ordered InSe₀.₂₅S₀.₇₅, sheet / LDA (remark: doubtful) / electron affinity 4.8 eV
HfSe₆SnZr (space group No. 146), sheet, 2 layers / HSE06+D3 / calculated bandgap 0.8 eV
TaNb7As3P5 (space group C2), neutral Nb-on-As antisite (next to 6 Nb), 32-atom cell, from the pure elements / r2SCAN+D3(BJ)-ATM / E_form 4.5 eV
(1 1 0) IrV₃ surface (space group No. 225), 8.4 Å film / GAM (remark: doubtful: it includes the strain energy of another functional's geometry) / surface energy per unit area 3.2 J m-2
Ga₄Pt₆Sr (space group No. 187), substitutional Hg impurity at the Ga site (Hg_Ga) (9-fold site), 1 in 12 / HSE06 / DOS within ~0.4 eV of EF 0.270 states/eV per atom
HfTiMoNi (space group F-43m), neutral Hf vacancy, 32-atom cell / SOGGA / DOS within ~0.4 eV of EF 0.844 states/eV per atom
(101̄0) CuGdIn surface (space group No. 189), 19.2 Å film / PBEsol / DOS within ~0.2 eV of EF 0.813 states/eV per atom / spin polarization near EF -24.65 % / highest spin moment of any atom 7.052 Bohr magnetons
AsGa₇Sb₆ (space group No. 44), neutral Sb on the Ga site (Sb_Ga) (site 2 of 4), 28-atom cell / r2SCAN / mean radial shift ⟨Δr⟩ of the defect's first neighbours (negative if inward) 0.278 Å / maximum host-atom displacement 0.418 Å
ZrTi2In5 (space group I4/mmm), (100) surface, 8.5 Å film / PBEsol / surface energy per unit area 1.3 J m-2
Hf₂Se₄SnTe₂ (space group No. 156), substitutional Ta impurity at the Hf site (Ta_Hf) (next to 6 Se), 1 in 8 / HSE06+D3(BJ) / DOS within ~0.4 eV of EF 0.194 states/eV per atom
MoSe₄Ta (space group No. 6), sheet, 2 layers / optPBE-vdW / vacuum work function 5.7 eV
GaNTi₂, (11-20) film, about 9 Å thick (on the ordered crystal's own axes), with Fe for the outermost Ti / PBEsol / net magnetic moment μ 0.3 μB/atom